DFT results

Task: estimate the DFT-HSE06 result for TlNO2 (P3121) (-1.2% biaxial strain in the (0001) plane).
Answer: m_e* 1.05 m_e

Q: What does SG4 give for PbZnTe₂ (R3m) (remark: doubtful)?
A: The m_e* is 0.19 m_e.

Q: What does DFT-PBEsol give for Ga₇P₆Sb (Cm)?
A: The m_e* is 0.28 m_e.

Q: What does DFT-r2SCAN give for In3Al2P3Sb2 (Imm2) (-1% uniaxial strain along [100])?
A: The m_e* is 0.12 m_e.

Task: estimate the DFT-PBEsol result for SrGeS₂O₈ (R3̄m).
Answer: m_e* 1.09 m_e

Task: estimate the r2SCAN+rVV10 result for CO₂-III (Cmce) (at 6 GPa).
Answer: m_e* 1.12 m_e

Task: estimate the DFT-PBEsol result for Mg₂SiTe₄ (I4̄2m).
Answer: m_e* 0.62 m_e

Task: estimate the DFT-r2SCAN result for Sr4PBiSe (I4mm).
Answer: m_e* 0.12 m_e

Q: What does TASK give for hexagonal SrNiO₃ (P6₃/mmc) (at 6 GPa)?
A: The m_e* is 1.50 m_e.

Task: estimate the WC result for 15R-ZnS (R3m) (+0.75% shear strain between [1-100] and [11-20]).
Answer: m_e* 0.17 m_e
In experiments on unstrained ZnS (hexagonal (C6v)), the electron mass is 0.28 m_e (single crystal).

Q: What does DFT-r2SCAN give for Sr₄MgS₅ (I4/mmm)?
A: The m_e* is 0.45 m_e.

Q: What does GFN1-xTB (tight binding) give for WSe₂ (P6̄m2) (-1.5% biaxial strain in the (0001) plane) (remark: doubtful: it relaxed to a cell whose proportions differ from the given one's by over 8%)?
A: The m_e* is 0.53 m_e.

Task: estimate the mTASK result for Rb₄BeAsP (R3m).
Answer: m_e* 0.43 m_e

Q: What does DFT (LDA) give for Mg₄Zn₃O₇ (R3̄m) (at 8 GPa)?
A: The m_e* is 0.33 m_e.

Q: What does DFT-r2SCAN give for SrPb₂SnTe₃S (Pm) (on the lattice of CaPb2SnTe3S)?
A: The m_e* is 0.30 m_e.

Task: estimate the DFT-PBEsol result for Al₂Te₃ (I4₁md).
Answer: m_e* 0.36 m_e